Calculated properties

Task: estimate the SevenNet-0 (machine-learned potential) result for orthorhombic Ti$_2$NbCN$_2$ (space group Immm).
Answer: formation energy -1.33 eV per atom

Task: estimate the DFT (PBE) result for monoclinic In$_2$Al$_3$P$_2$As$_3$ (space group Cm).
Answer: mean In–neighbor distance (4 nearest neighbors) 2.611 Å